Simulation summary

Q: What does r²SCAN-D4//ωB97X-D3(BJ) give for the gas-phase reaction Hf(CH3)2Cp2 + cyclo[NHSiH2NHSiH2] → Hf(NHSiH2NHSiH2(cyclo[CHCHCHCHCH]))(CH3)2Cp (second reactant: a molecular model of a silazane ring of two Si; surface modeled: silicon nitride) (remark: not checked against measurements; the new group bends back onto the metal, which a surface may not allow; a structure keeps a stray imaginary mode)?
A: The reaction enthalpy at 298 K is 3.7 kJ/mol.

Task: estimate the PW6B95-D3(BJ)//ωB97X-D3(BJ) result for the gas-phase protolysis Rh(CH2CHCHCH2)Cp + HCOOH → Rh(CH2CHCHCH2)(HCOO) + CpH (remark: the same calculation in ωB97M-V missed its lab check on transition metals' reaction enthalpies).
Answer: reaction enthalpy at 298 K 101.7 kJ/mol

Task: estimate the r²SCAN-D4//ωB97X-D3(BJ) result for RhCl3 + AlI3 → RhCl2I + AlClI2 (gas-phase ligand exchange) (remark: not checked against measurements; a ground state's spin is unsure).
Answer: reaction enthalpy at 298 K -90.4 kJ/mol

Q: What does CCSD(T)//ωB97X-D3(BJ) give for the gas-phase addition MoO2Cl2 + H2 → MoH(O)(OH)Cl2 (remark: not checked against measurements)?
A: The reaction enthalpy at 298 K is 76.3 kJ/mol.

Q: What does r²SCAN-D4//ωB97X-D3(BJ) give for the gas-phase silylation InCl3 + SiHCl3 → In(SiCl3)Cl2 + HCl (remark: not checked against measurements)?
A: The reaction enthalpy at 298 K is 67.1 kJ/mol.

Task: estimate the CCSD(T)//PBE0-D3(BJ) result for the gas-phase reaction Si(CH3)3(N(C(CH3)(NCH3))(CH3)) → Si(CH3)(N(C(CH3)(NCH3))(CH3)) + C2H6 (remark: not checked against measurements).
Answer: reaction enthalpy at 298 K 162.3 kJ/mol

Q: What does ωB97M-V//ωB97X-D3(BJ) give for the gas-phase reaction Si(CH3)3(OCH3) + Si(NH2)(OSiH3)3 → Si(CH3)3(NH2) + Si(OCH3)(OSiH3)3 (second reactant: a molecular model of an amino group on oxide; surface modeled: silicon oxynitride) (remark: not checked against measurements)?
A: The reaction enthalpy at 298 K is 2.8 kJ/mol, the Gibbs energy of reaction at 100 °C and 1 bar is 1.4 kJ/mol, the Gibbs energy of reaction at 200 °C and 1 bar is 1.3 kJ/mol, the Gibbs energy of reaction at 300 °C and 1 bar is 1.3 kJ/mol and the Gibbs energy of reaction at 400 °C and 1 bar is 1.3 kJ/mol.

Q: What does ωB97M-V//ωB97X-D3(BJ) give for the gas-phase addition MoO2F2 + SiH4 → MoH(O)(SiH3O)F2 (remark: not checked against measurements)?
A: The reaction enthalpy at 298 K is -44.5 kJ/mol, the Gibbs energy of reaction at 100 °C and 1 bar is 2.6 kJ/mol, the Gibbs energy of reaction at 200 °C and 1 bar is 16.2 kJ/mol, the Gibbs energy of reaction at 300 °C and 1 bar is 29.7 kJ/mol and the Gibbs energy of reaction at 400 °C and 1 bar is 43.2 kJ/mol.

Task: estimate the CCSD(T)//PBE0-D3(BJ) result for the gas-phase reaction SbH2(OEt) → SbH2(OH) + C2H4 (remark: not checked against measurements).
Answer: reaction enthalpy at 298 K 59.8 kJ/mol

Task: estimate the CCSD(T)//ωB97X-D3(BJ) result for the gas-phase insertion reaction of SiH2 with MoCl4 giving Mo(SiH2Cl)Cl3 (remark: the same calculation in ωB97M-V missed its lab check on transition metals' reaction enthalpies).
Answer: reaction enthalpy at 298 K -240.8 kJ/mol

Task: estimate the CCSD(T)//PBE0-D3(BJ) result for the gas-phase reaction Pt(acac)2 + H2 → PtH(acac) + Hacac (acac: acetylacetonato) (remark: not checked against measurements).
Answer: reaction enthalpy at 298 K 175.2 kJ/mol

Task: estimate the PBE0-D3(BJ)//ωB97X-D3(BJ) result for the gas-phase ligand exchange NiCl2 + AlH3 → NiHCl + AlH2Cl (remark: not checked against measurements).
Answer: reaction enthalpy at 298 K -17.5 kJ/mol

Q: What does CCSD(T)//PBE0-D3(BJ) give for the gas-phase reaction Ta(OEt)5 + H2O → Ta(OH)(OEt)4 + EtOH (remark: not checked against measurements)?
A: The reaction enthalpy at 298 K is 16.3 kJ/mol.

Q: What does PBE0-D3(BJ) give for the gas-phase reaction MoOCl4 + SiH4 → Mo(O)HCl3 + SiH3Cl (remark: not checked against measurements)?
A: The reaction enthalpy at 298 K is -28.3 kJ/mol and the reaction entropy at 298 K and 1 bar is 32 J/(mol K).

Q: What does optB88-vdW//PBE0-D3(BJ) give for the gas-phase reaction Ru(cymene)(chd) → Ru(chd) + cymene (chd: 1,3-cyclohexadiene, cymene: p-cymene) (remark: not checked against measurements)?
A: The reaction enthalpy at 298 K is 304.6 kJ/mol.

Task: estimate the r²SCAN-D4//ωB97X-D3(BJ) result for the gas-phase ligand exchange SiBr4 + AlH3 → SiHBr3 + AlH2Br (remark: not checked against measurements).
Answer: reaction enthalpy at 298 K -85.1 kJ/mol

Q: What does r²SCAN-D4//PBE0-D3(BJ) give for the gas-phase reaction SiCl3CH3 → SiCl2CH3 + Cl (remark: not checked against measurements)?
A: The reaction enthalpy at 298 K is 455.7 kJ/mol.

Q: What does r²SCAN-D4//PBE0-D3(BJ) give for the gas-phase reaction In(nBu)Cl2 → InHCl2 + C4H8 (C4H8: 1-butene) (remark: not checked against measurements)?
A: The reaction enthalpy at 298 K is 113.3 kJ/mol.

Q: What does RPBE//PBE0-D3(BJ) give for the gas-phase reaction Al(iPr-amd)Cl2 → Al(CH3)Cl2 + CH3CH(CH3)NCNCH(CH3)CH3 (iPr-amd: N,N'-diisopropylacetamidinate) (remark: not checked against measurements)?
A: The reaction enthalpy at 298 K is 197.2 kJ/mol.

Q: What does ωB97M-V//ωB97X-D3(BJ) give for the gas-phase protolysis GeH4 + CH3OH → GeH3OCH3 + H2?
A: The reaction enthalpy at 298 K is -11.8 kJ/mol, the Gibbs energy of reaction at 100 °C and 1 bar is -5.3 kJ/mol, the Gibbs energy of reaction at 200 °C and 1 bar is -3.9 kJ/mol, the Gibbs energy of reaction at 300 °C and 1 bar is -2.8 kJ/mol and the Gibbs energy of reaction at 400 °C and 1 bar is -2.0 kJ/mol.

Task: estimate the CCSD(T)//PBE0-D3(BJ) result for the gas-phase reaction SrCp2 + NH3 → SrCp(NH2) + CpH (remark: not checked against measurements).
Answer: reaction enthalpy at 298 K 157.6 kJ/mol

Task: estimate the ωB97M-V//PBE0-D3(BJ) result for the gas-phase reaction Al(CH2CHCH2)(N(CH3)2)2 → Al(N(CH3)2) + CH3N(CH3)CH2CHCH2 (remark: not checked against measurements).
Answer: reaction enthalpy at 298 K 207.6 kJ/mol

Task: estimate the PBE0-D3(BJ) result for the gas-phase reaction TeHMe → Te + CH4 (remark: not checked against measurements; spin-orbit coupling is treated only roughly).
Answer: reaction enthalpy at 298 K 66.2 kJ/mol and reaction entropy at 298 K and 1 bar 90 J/(mol K)

Task: estimate the PBE0-D3(BJ) result for the gas-phase reaction Al(NEtMe)3 + H2O → Al(NEtMe)2(OH) + HNEtMe (remark: not checked against measurements).
Answer: reaction enthalpy at 298 K -50.9 kJ/mol and reaction entropy at 298 K and 1 bar 39 J/(mol K)

Q: What does ωB97M(2)//PBE0-D3(BJ) give for the gas-phase reaction RhF3 + H2 → RhHF2 + HF (remark: not checked against measurements)?
A: The reaction enthalpy at 298 K is -85.7 kJ/mol.

Task: estimate the ωB97M(2)//PBE0-D3(BJ) result for the gas-phase reaction Ru(dmpd)2 → Ru(CH3C(CH2)CHC(CH2)CH2) + CH3C(CH2)CH2C(CH2)CH3 (dmpd: 2,4-dimethylpentadienyl) (remark: not checked against measurements; far from the other functionals).
Answer: reaction enthalpy at 298 K 454.8 kJ/mol

Q: What does r²SCAN+rVV10//PBE0-D3(BJ) give for the gas-phase reaction SiH3OCH(CH2N(CH3)2)(CH3) → Hdmap + SiH2 (Hdmap: 1-dimethylamino-2-propanol) (remark: not checked against measurements)?
A: The reaction enthalpy at 298 K is 334.6 kJ/mol.

Q: What does r²SCAN-D4//ωB97X-D3(BJ) give for the gas-phase reaction MoCl5 + HOSiH2OSiH2OH → Mo(OSiH2OSiH2OH)Cl4 + HCl (second reactant: a molecular model of a pair of neighbouring silanols; surface modeled: silica) (remark: not checked against measurements; the new group bends back onto the metal, which a surface may not allow)?
A: The reaction enthalpy at 298 K is -61.4 kJ/mol.

Q: What does ωB97M-V//PBE0-D3(BJ) give for the gas-phase reaction SiMe3(NHSiMe3) + HF → SiMe3F + SiMe3(NH2) (remark: not checked against measurements)?
A: The reaction enthalpy at 298 K is -79.9 kJ/mol, the Gibbs energy of reaction at 298 K and 1 bar is -90 kJ/mol, the Gibbs energy of reaction at 500 K and 1 bar is -98 kJ/mol and the Gibbs energy of reaction at 700 K and 1 bar is -107 kJ/mol.

Q: What does ωB97M(2)//PBE0-D3(BJ) give for the gas-phase reaction Si(OtBu)4 + H2O → Si(OH)(OtBu)3 + tBuOH (remark: not checked against measurements)?
A: The reaction enthalpy at 298 K is 9.0 kJ/mol.

Q: What does PBE0-D3(BJ) give for the gas-phase reaction Al(iPr-amd)Cl2 → Al(CH3)Cl2 + CH3CH(CH3)NC(CH3)NCHCH3 (iPr-amd: N,N'-diisopropylacetamidinate) (remark: not checked against measurements)?
A: The reaction enthalpy at 298 K is 296.4 kJ/mol and the reaction entropy at 298 K and 1 bar is 211 J/(mol K).

Task: estimate the ωB97M-V//PBE0-D3(BJ) result for the gas-phase reaction SiHBr3 → SiBr2 + HBr (remark: not checked against measurements).
Answer: reaction enthalpy at 298 K 209.3 kJ/mol